Calculated properties

rev-vdW-DF2//r2SCAN+rVV10 predicts that Si(NCO)4 adsorbed on α-cristobalite SiO2(101) with 4.9 single silanols per nm² (coverage 0.61 per nm², intact) (remark: the same calculation in r2SCAN+rVV10 missed its lab check) has a ΔE<sub>ads</sub> (negative means binding) of -0.71 eV. ωB97M-V//r2SCAN+rVV10 gives SiF<sub>2</sub> on OH/H-terminated Si(100)-(2×1), one of each per dimer, with the OH groups all on one side of the dimer row (0.85 intact molecules per nm²) (remark: not checked against measurements; at best metastable, as a reacted form is lower in r2SCAN+rVV10) a ΔE<sub>ads</sub> (negative means binding) of -0.96 eV. rev-vdW-DF2//r2SCAN+rVV10 gives Al(OMe)3 adsorbed on hydroxylated α-Al2O3(0001), with 15.3 bridging OH per nm² (0.73 intact molecules per nm²) (remark: not checked against measurements; counts from the monomer, though the vapour can be largely dimers) a ΔE<sub>ads</sub> (negative means binding) of -2.46 eV. RPBE-D3//r2SCAN+rVV10 predicts that OH adsorbate on monoclinic HfO<sub>2</sub>(001) bearing 7.6 bridging F per nm² from fluorination (0.95 intact molecules per nm²) (remark: not checked against measurements; one of several forms of this termination; the surface is metastable, as it has a lower form) has a ΔE<sub>ads</sub> (negative means binding) of -1.20 eV.